Relaxed structures from a DFT study of Al(CH2CHCH2)I adsorbed on Al-terminated Ni2Al3(10-11)

They can include metastable forms and reference structures, such as a clean host or a free molecule. Learned potentials proposed many of the starting structures, and made any amorphous part.

A slab (Al61C3H5INi30), relaxed in rev-vdW-DF2 with the first 50 atoms held:
100
Lattice="11.7163 0 0 -5.5533 10.3166 0 0 0 25" pbc="T T F"
Al 5.361 1.13 6
Al 1.908 3.193 6
Al -1.546 5.256 6
Al 6.716 7.32 6
Al 3.262 9.383 6
Al 2.685 0.572 6.107
Al 8.154 1.882 6.054
Al -0.769 2.635 6.107
Al 4.7 3.946 6.054
Al 7.493 4.698 6.107
Al 1.246 6.009 6.054
Al 4.039 6.762 6.107
Al -2.208 8.072 6.054
Al 0.585 8.825 6.107
Al 6.055 10.136 6.054
Ni 9.837 0.777 7.418
Ni 6.383 2.841 7.418
Ni 2.929 4.904 7.418
Ni -0.524 6.967 7.418
Ni -3.978 9.031 7.418
Ni 7.162 0.221 7.528
Ni 3.708 2.284 7.528
Ni 0.254 4.348 7.528
Ni -3.2 6.411 7.528
Ni 5.063 8.474 7.528
Al 2.598 0.427 8.839
Al -0.856 2.49 8.839
Al 7.407 4.553 8.839
Al 3.953 6.617 8.839
Al 0.499 8.68 8.839
Al 5.391 1.179 8.892
Al 8.184 1.932 8.946
Al 1.937 3.243 8.892
Al 4.73 3.995 8.946
Al -1.517 5.306 8.892
Al 1.276 6.059 8.946
Al 6.746 7.369 8.892
Al -2.178 8.122 8.946
Al 3.292 9.433 8.892
Al 6.085 10.185 8.946
Ni 7.074 0.074 10.257
Ni 3.62 2.138 10.257
Ni 0.166 4.201 10.257
Ni -3.287 6.264 10.257
Ni 4.975 8.328 10.257
Ni 0.945 1.582 10.366
Ni 9.207 3.645 10.366
Ni 5.753 5.708 10.366
Ni 2.299 7.771 10.366
Ni -1.155 9.835 10.366
Al 8.092 1.808 11.638
Al 1.207 5.923 11.646
Al 6.021 10.053 11.632
Al -0.851 2.493 11.693
Al 4.634 3.843 11.668
Al 7.434 4.577 11.714
Al 3.948 6.627 11.693
Al 6.763 7.426 11.727
Al -2.27 7.964 11.71
Al 0.496 8.675 11.687
Al 2.626 0.482 11.761
Al 5.42 1.204 11.803
Al 1.942 3.28 11.825
Al -1.471 5.344 11.757
Al 3.316 9.476 11.772
Ni 5.669 5.552 13.119
Ni 0.835 1.395 13.203
Ni 6.41 2.939 13.245
Ni 9.109 3.46 13.193
Ni 2.19 7.592 13.212
Ni -3.91 9.069 13.207
Ni -1.274 9.676 13.153
Ni 9.887 0.873 13.277
Ni 2.995 4.993 13.272
Ni -0.487 7.071 13.293
Al 7.946 1.607 14.399
Al -0.68 2.776 14.418
Al -1.656 5.326 14.43
Al 1.053 5.683 14.398
Al 4.135 6.859 14.431
Al 6.848 7.242 14.395
Al 0.621 8.957 14.402
Al 5.891 9.786 14.36
Al 5.259 1.176 14.533
Al 7.493 4.68 14.508
Al 3.249 9.378 14.472
Al 1.984 3.134 14.586
Al 4.666 3.902 14.573
Al 2.556 0.413 14.653
Al -2.224 8.007 14.766
Al 3.634 2.099 16.474
C -2.19 8.823 16.631
H -4.078 9.894 16.736
C -2.994 10.126 16.673
H -1.128 9.05 16.848
I 5.047 4.447 17.264
H -2.526 8.121 17.416
C 2.952 0.801 17.784
H 2.091 1.186 18.349
H 3.689 0.39 18.488

A slab (Al61C3H5INi30), relaxed in rev-vdW-DF2 with the first 50 atoms held:
100
Lattice="11.7163 0 0 -5.5533 10.3166 0 0 0 25" pbc="T T F"
Al 5.361 1.13 6
Al 1.908 3.193 6
Al -1.546 5.256 6
Al 6.716 7.32 6
Al 3.262 9.383 6
Al 2.685 0.572 6.107
Al 8.154 1.882 6.054
Al -0.769 2.635 6.107
Al 4.7 3.946 6.054
Al 7.493 4.698 6.107
Al 1.246 6.009 6.054
Al 4.039 6.762 6.107
Al -2.208 8.072 6.054
Al 0.585 8.825 6.107
Al 6.055 10.136 6.054
Ni 9.837 0.777 7.418
Ni 6.383 2.841 7.418
Ni 2.929 4.904 7.418
Ni -0.524 6.967 7.418
Ni -3.978 9.031 7.418
Ni 7.162 0.221 7.528
Ni 3.708 2.284 7.528
Ni 0.254 4.348 7.528
Ni -3.2 6.411 7.528
Ni 5.063 8.474 7.528
Al 2.598 0.427 8.839
Al -0.856 2.49 8.839
Al 7.407 4.553 8.839
Al 3.953 6.617 8.839
Al 0.499 8.68 8.839
Al 5.391 1.179 8.892
Al 8.184 1.932 8.946
Al 1.937 3.243 8.892
Al 4.73 3.995 8.946
Al -1.517 5.306 8.892
Al 1.276 6.059 8.946
Al 6.746 7.369 8.892
Al -2.178 8.122 8.946
Al 3.292 9.433 8.892
Al 6.085 10.185 8.946
Ni 7.074 0.074 10.257
Ni 3.62 2.138 10.257
Ni 0.166 4.201 10.257
Ni -3.287 6.264 10.257
Ni 4.975 8.328 10.257
Ni 0.945 1.582 10.366
Ni 9.207 3.645 10.366
Ni 5.753 5.708 10.366
Ni 2.299 7.771 10.366
Ni -1.155 9.835 10.366
Al 4.644 3.871 11.645
Al 1.182 5.948 11.636
Al 5.428 1.248 11.689
Al 8.113 1.79 11.67
Al -0.834 2.494 11.72
Al 7.443 4.606 11.722
Al 3.962 6.643 11.695
Al 6.764 7.432 11.74
Al -2.272 7.968 11.707
Al 3.347 9.479 11.743
Al 6.033 10.06 11.658
Al 2.64 0.497 11.795
Al 1.946 3.304 11.764
Al -1.481 5.337 11.764
Al 0.531 8.745 11.775
Ni 6.46 2.955 13.201
Ni 9.099 3.451 13.204
Ni 5.65 5.542 13.168
Ni 2.19 7.584 13.191
Ni -1.273 9.645 13.163
Ni 9.877 0.881 13.301
Ni 0.862 1.384 13.271
Ni 2.985 5.013 13.252
Ni -0.512 7.05 13.28
Ni -3.897 9.101 13.256
Al 5.345 1.141 14.268
Al 2.008 3.131 14.445
Al 4.586 3.716 14.428
Al -1.672 5.312 14.447
Al 1.032 5.668 14.385
Al 4.124 6.88 14.424
Al 6.822 7.262 14.395
Al 3.209 9.4 14.42
Al 5.89 9.811 14.408
Al -0.681 2.772 14.452
Al 7.477 4.697 14.521
Al 7.989 1.703 14.584
Al 0.589 8.733 14.61
Al 2.693 0.484 14.756
Al -2.236 8.006 14.779
Al 6.014 0.016 16.576
C -2.46 8.66 16.693
C -2.527 10.204 16.715
H -3.409 8.219 17.044
H 2.114 0.214 17.256
C 4.245 0.517 17.405
H 4.189 1.62 17.426
I 7.982 1.688 17.429
H -1.668 8.277 17.363
H 4.296 0.175 18.461

A slab (Al61C3H5INi30), relaxed in rev-vdW-DF2 with the first 50 atoms held:
100
Lattice="11.7163 0 0 -5.5533 10.3166 0 0 0 25" pbc="T T F"
Al 5.361 1.13 6
Al 1.908 3.193 6
Al -1.546 5.256 6
Al 6.716 7.32 6
Al 3.262 9.383 6
Al 2.685 0.572 6.107
Al 8.154 1.882 6.054
Al -0.769 2.635 6.107
Al 4.7 3.946 6.054
Al 7.493 4.698 6.107
Al 1.246 6.009 6.054
Al 4.039 6.762 6.107
Al -2.208 8.072 6.054
Al 0.585 8.825 6.107
Al 6.055 10.136 6.054
Ni 9.837 0.777 7.418
Ni 6.383 2.841 7.418
Ni 2.929 4.904 7.418
Ni -0.524 6.967 7.418
Ni -3.978 9.031 7.418
Ni 7.162 0.221 7.528
Ni 3.708 2.284 7.528
Ni 0.254 4.348 7.528
Ni -3.2 6.411 7.528
Ni 5.063 8.474 7.528
Al 2.598 0.427 8.839
Al -0.856 2.49 8.839
Al 7.407 4.553 8.839
Al 3.953 6.617 8.839
Al 0.499 8.68 8.839
Al 5.391 1.179 8.892
Al 8.184 1.932 8.946
Al 1.937 3.243 8.892
Al 4.73 3.995 8.946
Al -1.517 5.306 8.892
Al 1.276 6.059 8.946
Al 6.746 7.369 8.892
Al -2.178 8.122 8.946
Al 3.292 9.433 8.892
Al 6.085 10.185 8.946
Ni 7.074 0.074 10.257
Ni 3.62 2.138 10.257
Ni 0.166 4.201 10.257
Ni -3.287 6.264 10.257
Ni 4.975 8.328 10.257
Ni 0.945 1.582 10.366
Ni 9.207 3.645 10.366
Ni 5.753 5.708 10.366
Ni 2.299 7.771 10.366
Ni -1.155 9.835 10.366
Al 4.643 3.879 11.639
Al 1.184 5.95 11.642
Al 5.43 1.248 11.704
Al 8.123 1.79 11.65
Al -0.837 2.508 11.704
Al 7.429 4.594 11.716
Al -1.479 5.35 11.737
Al 3.959 6.652 11.72
Al -2.277 7.976 11.71
Al 3.336 9.477 11.743
Al 6.024 10.038 11.671
Al 2.626 0.462 11.756
Al 1.951 3.305 11.755
Al 6.767 7.415 11.763
Al 0.539 8.742 11.779
Ni 9.916 0.856 13.245
Ni 0.845 1.399 13.199
Ni 6.46 2.94 13.235
Ni 9.093 3.463 13.191
Ni 5.634 5.522 13.193
Ni -0.513 7.061 13.23
Ni 2.172 7.592 13.236
Ni -1.239 9.656 13.165
Ni 2.978 5.008 13.266
Ni -3.923 9.113 13.289
Al 5.434 1.076 14.34
Al 8.032 1.63 14.442
Al -0.727 2.726 14.444
Al 1.899 3.185 14.442
Al 4.529 3.625 14.393
Al -1.629 5.303 14.396
Al 1.035 5.731 14.395
Al 6.763 7.298 14.436
Al 3.22 9.397 14.412
Al 7.507 4.751 14.489
Al 4.106 6.873 14.461
Al 2.756 0.629 14.569
Al 5.918 9.925 14.561
Al -2.248 8.012 14.738
Al 0.544 8.725 14.725
C -0.15 8.688 16.636
C -1.53 8.012 16.702
H -1.38 6.918 16.799
H -0.246 9.753 16.929
Al -3.239 10.005 16.884
I 11.4 0.119 17.388
H 0.559 8.246 17.361
C -2.422 8.51 17.86
H -3.219 7.785 18.102
H -1.856 8.72 18.782

A slab (Al61C3H5INi30), relaxed in rev-vdW-DF2 with the first 50 atoms held:
100
Lattice="11.7163 0 0 -5.5533 10.3166 0 0 0 25" pbc="T T F"
Al 5.361 1.13 6
Al 1.908 3.193 6
Al -1.546 5.256 6
Al 6.716 7.32 6
Al 3.262 9.383 6
Al 2.685 0.572 6.107
Al 8.154 1.882 6.054
Al -0.769 2.635 6.107
Al 4.7 3.946 6.054
Al 7.493 4.698 6.107
Al 1.246 6.009 6.054
Al 4.039 6.762 6.107
Al -2.208 8.072 6.054
Al 0.585 8.825 6.107
Al 6.055 10.136 6.054
Ni 9.837 0.777 7.418
Ni 6.383 2.841 7.418
Ni 2.929 4.904 7.418
Ni -0.524 6.967 7.418
Ni -3.978 9.031 7.418
Ni 7.162 0.221 7.528
Ni 3.708 2.284 7.528
Ni 0.254 4.348 7.528
Ni -3.2 6.411 7.528
Ni 5.063 8.474 7.528
Al 2.598 0.427 8.839
Al -0.856 2.49 8.839
Al 7.407 4.553 8.839
Al 3.953 6.617 8.839
Al 0.499 8.68 8.839
Al 5.391 1.179 8.892
Al 8.184 1.932 8.946
Al 1.937 3.243 8.892
Al 4.73 3.995 8.946
Al -1.517 5.306 8.892
Al 1.276 6.059 8.946
Al 6.746 7.369 8.892
Al -2.178 8.122 8.946
Al 3.292 9.433 8.892
Al 6.085 10.185 8.946
Ni 7.074 0.074 10.257
Ni 3.62 2.138 10.257
Ni 0.166 4.201 10.257
Ni -3.287 6.264 10.257
Ni 4.975 8.328 10.257
Ni 0.945 1.582 10.366
Ni 9.207 3.645 10.366
Ni 5.753 5.708 10.366
Ni 2.299 7.771 10.366
Ni -1.155 9.835 10.366
Al 8.106 1.811 11.638
Al 1.203 5.919 11.647
Al -2.275 7.998 11.626
Al -0.834 2.52 11.722
Al 4.644 3.835 11.702
Al 7.417 4.552 11.698
Al 3.962 6.638 11.696
Al 0.501 8.693 11.688
Al 3.31 9.488 11.736
Al 5.996 10.045 11.661
Al 2.635 0.485 11.771
Al 5.435 1.21 11.8
Al 1.966 3.292 11.781
Al -1.503 5.356 11.771
Al 6.762 7.395 11.761
Ni 9.875 0.863 13.205
Ni 0.852 1.401 13.167
Ni 9.139 3.446 13.229
Ni 3.018 5.002 13.237
Ni 5.642 5.533 13.18
Ni 2.179 7.631 13.156
Ni -3.993 9.073 13.244
Ni -1.275 9.633 13.159
Ni 6.417 2.971 13.285
Ni -0.454 7.046 13.263
Al 7.941 1.592 14.383
Al 7.599 4.826 14.408
Al 1.164 5.778 14.43
Al 4.032 6.839 14.442
Al -2.402 7.72 14.374
Al 0.619 8.962 14.429
Al 3.269 9.382 14.415
Al 5.224 1.194 14.512
Al 1.961 3.182 14.489
Al -1.437 5.174 14.461
Al 6.627 7.343 14.467
Al 2.591 0.308 14.632
Al -0.726 2.571 14.584
Al 5.899 9.994 14.566
Al 4.644 3.891 14.755
Al 3.332 1.931 16.323
H 5.952 5.124 16.744
C 5.009 4.582 16.865
I -0.606 1.142 17.027
H 4.144 5.227 17.074
H 6.021 2.808 17.509
C 5.066 3.348 17.538
C 3.958 2.677 18.14
H 3.139 3.304 18.51
H 4.197 1.825 18.783

A slab (Al61C3H5INi30), relaxed in rev-vdW-DF2 with the first 50 atoms held:
100
Lattice="11.7163 0 0 -5.5533 10.3166 0 0 0 25" pbc="T T F"
Al 5.361 1.13 6
Al 1.908 3.193 6
Al -1.546 5.256 6
Al 6.716 7.32 6
Al 3.262 9.383 6
Al 2.685 0.572 6.107
Al 8.154 1.882 6.054
Al -0.769 2.635 6.107
Al 4.7 3.946 6.054
Al 7.493 4.698 6.107
Al 1.246 6.009 6.054
Al 4.039 6.762 6.107
Al -2.208 8.072 6.054
Al 0.585 8.825 6.107
Al 6.055 10.136 6.054
Ni 9.837 0.777 7.418
Ni 6.383 2.841 7.418
Ni 2.929 4.904 7.418
Ni -0.524 6.967 7.418
Ni -3.978 9.031 7.418
Ni 7.162 0.221 7.528
Ni 3.708 2.284 7.528
Ni 0.254 4.348 7.528
Ni -3.2 6.411 7.528
Ni 5.063 8.474 7.528
Al 2.598 0.427 8.839
Al -0.856 2.49 8.839
Al 7.407 4.553 8.839
Al 3.953 6.617 8.839
Al 0.499 8.68 8.839
Al 5.391 1.179 8.892
Al 8.184 1.932 8.946
Al 1.937 3.243 8.892
Al 4.73 3.995 8.946
Al -1.517 5.306 8.892
Al 1.276 6.059 8.946
Al 6.746 7.369 8.892
Al -2.178 8.122 8.946
Al 3.292 9.433 8.892
Al 6.085 10.185 8.946
Ni 7.074 0.074 10.257
Ni 3.62 2.138 10.257
Ni 0.166 4.201 10.257
Ni -3.287 6.264 10.257
Ni 4.975 8.328 10.257
Ni 0.945 1.582 10.366
Ni 9.207 3.645 10.366
Ni 5.753 5.708 10.366
Ni 2.299 7.771 10.366
Ni -1.155 9.835 10.366
Al 8.108 1.81 11.646
Al 4.646 3.855 11.636
Al 1.212 5.921 11.621
Al -2.259 7.994 11.648
Al 2.61 0.445 11.699
Al -0.862 2.498 11.708
Al 7.431 4.589 11.733
Al 0.514 8.69 11.691
Al 5.991 10.037 11.696
Al 5.421 1.218 11.765
Al 1.949 3.268 11.765
Al -1.474 5.344 11.765
Al 3.993 6.69 11.783
Al 6.784 7.421 11.755
Al 3.293 9.502 11.76
Ni 5.64 5.521 13.145
Ni 0.836 1.402 13.196
Ni 6.446 2.908 13.242
Ni 2.957 4.942 13.218
Ni 2.181 7.557 13.192
Ni -3.931 9.155 13.24
Ni -1.224 9.668 13.175
Ni 9.944 0.847 13.302
Ni 9.056 3.473 13.251
Ni -0.478 7.075 13.25
Al 2.744 0.613 14.449
Al 7.992 1.499 14.392
Al -0.718 2.783 14.426
Al 4.582 3.725 14.442
Al -1.677 5.324 14.447
Al 1.018 5.675 14.373
Al 6.691 7.359 14.412
Al -2.361 7.883 14.429
Al 0.716 8.95 14.418
Al 3.456 9.232 14.42
Al 5.346 1.139 14.472
Al 1.935 3.147 14.471
Al 7.41 4.716 14.589
Al 3.885 6.587 14.674
Al 6.034 10.004 14.748
Al 5.431 6.996 16.599
H -0.09 1.188 16.832
C 0.127 0.114 16.883
H -4.376 10.208 17.111
I 6.631 4.462 17.304
C 5.316 9.641 17.53
H 4.28 10 17.491
C 5.542 8.38 18.154
H 6.557 8.217 18.539
H 4.759 8.057 18.85
